Calculated properties

| crystal | space group | system | method | remark | result |
|---|---|---|---|---|---|
| amorphous In-Ga-Zn-O (In:Ga:Zn = 5:1:3) | - | O atom (of a hydroxyl; neighbours Zn at 2.09 Å (which has 4 O), Zn at 2.10 Å (4 O), In at 2.21 Å (5 O); H at 0.983 Å; 0.98 Å from the defect) at an O vacancy holding two H (charge +2; as one H on metal and a hydroxyl; the missing O was bonded to 3 In and 1 Ga; nearest metals Ga at 1.8 Å, In at 2.3 Å, In at 2.3 Å, In at 2.3 Å and In at 3.5 Å) | LAK ΔSCF on r2SCAN geometries | a learned potential made the glass; without the cell's charged background, about 0.2 eV higher per unit of positive charge | EB(O 1s) − ⟨EB(O 1s, defect-free film)⟩ 1.75 eV |
| alpha-quartz SiO2 | P3221 | B on Si's site next to Sn on Si's site, charge -1, atom: O with 1 B at 1.48 Å and 1 Sn at 1.89 Å, 1.5 Å from the defect | PBEsol ΔSCF on r2SCAN geometries | such values missed their lab check | O 1s core-electron binding energy shift (ΔCEBE) relative to the pristine lattice -2.32 eV |
| Si₂N₂O (disilicon dinitride oxide) | No. 36 | Sn(Si), charge 0, atom: O with 1 Si at 1.62 Å and 1 Sn at 1.92 Å, 1.9 Å from the defect | r2SCAN ΔSCF | such values missed their lab check | O 1s core-electron binding energy shift (ΔCEBE) relative to the pristine lattice -0.56 eV; initial-state contribution to the O 1s core-level shift relative to the perfect crystal -0.05 eV; final-state contribution to the O 1s core-level shift relative to the perfect crystal -0.51 eV |
| InGaZnO₄ with an amorphous structure | - | O atom (of a hydroxyl; neighbours In at 2.15 Å (which has 6 O), In at 2.25 Å (6 O), In at 2.51 Å (6 O); H at 0.991 Å; 0.99 Å from the defect) at interstitial H (charge +1; as a hydroxyl; nearest metals In at 2.5 Å, In at 2.7 Å, Ga at 2.7 Å, Ga at 2.9 Å and In at 3.1 Å) | r2SCAN ΔSCF | a learned potential made the glass; without the cell's charged background, about 0.2 eV higher per unit of positive charge | EB(O 1s) − ⟨EB(O 1s, defect-free film)⟩ 1.45 eV |
| monoclinic zirconium(IV) oxide | - | Rh(Zr), charge -1, atom: O with 3 Zr at 2.07 to 2.13 Å, 2.9 Å from the defect | PBEsol ΔSCF on r2SCAN geometries | such values missed their lab check | O 1s XPS chemical shift vs. the equivalent site in the defect-free crystal -0.81 eV; ΔEB(O 1s) relative to the perfect-crystal O site average -0.58 eV |
| baddeleyite-type hafnium(IV) oxide | - | Taᵢ, charge -1, atom: O with 3 Hf at 2.10 to 2.18 Å and 1 Ta at 2.20 Å, 2.2 Å from the defect | PBEsol ΔSCF on r2SCAN geometries | such values missed their lab check | O 1s XPS chemical shift vs. the equivalent site in the defect-free crystal 0.28 eV; ΔEB(O 1s) relative to the perfect-crystal O site average 0.04 eV |
| amorphous In-Zn oxide (In:Zn = 1:5) | - | O atom (neighbours Zn at 1.94 Å (which has 4 O), Zn at 1.95 Å (4 O), Zn at 1.97 Å (3 O), Zn at 2.01 Å (3 O); 2.65 Å from the defect) at an O vacancy (charge 0; the missing O was bonded to 4 Zn; nearest metals Zn at 1.5 Å, Zn at 1.8 Å, Zn at 2.0 Å, Zn at 2.4 Å and Zn at 3.2 Å) | r2SCAN ΔSCF | not checked against measurements; a learned potential made the glass | EB(O 1s) − ⟨EB(O 1s, defect-free film)⟩ 0.18 eV |
| bare (111)-oriented iridium surface | - | O atom (bonded to C; O-C 1.17 Å; one of 3 alike) of intact adsorbed Mo(CO)6, adsorbed at an areal density of 0.98/nm² | RPBE ΔSCF on r2SCAN+rVV10 geometries | not checked against measurements; at best metastable, as a reacted form is lower | chemical shift ΔEb of the O 1s photoelectron line against C-bonded O in Mo hexacarbonyl vapour, on adding the substrate's work function before adsorption -3.10 eV |
| bare Ru(0001) | - | O atom (in CO; bonded to C) of the adsorbed product of the step Ru(dmbd)(CO)3 → Ru(dmbd)(CO)2* + CO* (dmbd = 2,3-dimethylbutadiene), coverage 0.99 per nm² | r2SCAN ΔSCF on r2SCAN+rVV10 geometries | not checked against measurements; the product may have lower forms | vacuum-referenced O 1s BE shift (WF of the adsorbate-free surface added) from O bound to C in Ru(DMBD)(CO)₃ vapor -3.84 eV; initial-state part of the O 1s shift (relative to O bonded to C in gaseous Ru(dmbd)(CO)3, after adding the adsorbate-free surface's work function) -0.67 eV; final-state (screening) part of the O 1s shift (relative to O bonded to C in gaseous Ru(dmbd)(CO)3, after adding the adsorbate-free surface's work function) -3.17 eV |
| atomistic model 2 of the all-amorphous HfO₂-on-SiO₂ stack | - | O atom (bonded to 2 Si at 1.60 to 1.61 Å with an angle of 137°; 6.2 Å into the amorphous SiO2 from the interface) in a stack | HSE06 ΔSCF | atoms' shifts narrowly missed their lab check; one small model of the interface; includes this model's interface dipole | O 1s BE shift (reference: mean peak position inside the amorphous HfO₂ film) 1.85 eV |
| hexagonal La₂O₃ with a bare (0001) surface | - | O atom (in C2H3O2; bonded to C, and to 2 La of the surface; one of 2 alike) of reacted acetic acid (split into C2H3O2 (on La) and H (on O)), adsorbed at an areal density of 0.83/nm² | PBEsol ΔSCF on r2SCAN+rVV10 geometries | its lab check passed, but had no case like this; the substrate's O line converged slowly; other products may be lower; a little less sure, as it converged slowly | binding energy offset of the oxygen 1s photoemission peak from the substrate's own peak 2.92 eV |
| amorphous In-Ga-Zn oxide (In:Ga:Zn = 4:2:3) | - | O atom (neighbours Zn at 1.94 Å (which has 4 O), Ga at 1.99 Å (5 O), In at 2.06 Å (5 O); 2.38 Å from the defect) at an O vacancy holding one H (charge -1; as H on metal; the missing O was bonded to 3 In and 1 Zn; nearest metals In at 2.2 Å, In at 2.2 Å, Zn at 2.3 Å, In at 2.3 Å and Ga at 3.2 Å) | HSE06 ΔSCF on r2SCAN geometries | not checked against measurements; a learned potential made the glass; it may ionize in a larger cell; metals trap two of the electrons, and in HSE06 such forms are almost never as stable as charge +1; without the cell's charged background, about 0.2 eV higher per unit of positive charge | EB(O 1s) − ⟨EB(O 1s, defect-free film)⟩ -0.81 eV |
| HfO₂/SiO₂ on s-Si₀.₇₅Ge₀.₂₅(001) (pseudomorphic to Si) | - | O atom (bonded to 2 Si at 1.61 to 1.62 Å with an angle of 137°; 4.0 Å from the defect's centre; 2.1 Å into the amorphous SiO2 from the SiO2/HfO2 interface nearest the channel's upper face) at interstitial H (charge -1; 2.2 Å into the amorphous SiO2 from the Si0.75Ge0.25/SiO2 interface at the channel's upper face) in a stack | HSE06 ΔSCF | atoms' shifts narrowly missed their lab check; one small model of the interface; the alloy is an ordered stand-in; includes a wider rearrangement of the stack; atoms move off their sites | ΔEB(O 1s) relative to the average inside the defect-free amorphous SiO₂ on the upper channel surface -0.03 eV |
| amorphous Al2O3 on monolayer WSe2 | - | O atom (bonded to 2 Al at 1.71 to 1.75 Å with an angle of 133°; 6.0 Å into the amorphous Al2O3 from the interface) in a stack | HSE06 ΔSCF on HSE06+D3(BJ) geometries | atoms' shifts narrowly missed their lab check; one small model of the interface | O 1s BE shift (reference: mean peak position inside the amorphous Al₂O₃ film) -1.50 eV |
| SiO2 on Si(111) | - | O atom (bonded to 2 Si at 1.63 to 1.66 Å with an angle of 140°; 3.9 Å from the defect's centre; 0.8 Å into the amorphous SiO2 from the interface) at a Si dangling bond (backed by three Si, a centre of the Pb family) (charge 0; spin moment 1 μB; 0.9 Å into the Si from the interface) in a stack | HSE06 ΔSCF | atoms' shifts narrowly missed their lab check; one small model of the interface; the mean of any spin-split line | O 1s binding energy shift relative to the average inside the defect-free amorphous SiO₂ -1.05 eV |
| unpassivated germanium (100) in the p(2×2) tilted-dimer structure | - | O atom (bonded to C, and to Ge of the surface) of intact adsorbed HCOOH, adsorbed at an areal density of 0.78/nm² | PBEsol ΔSCF on r2SCAN+rVV10 geometries | not checked against measurements; less sure, as electrons probably drifted into a level that the hole pulls down | O 1s CLS vs. C-bonded O in gas-phase HCOOH -0.99 eV |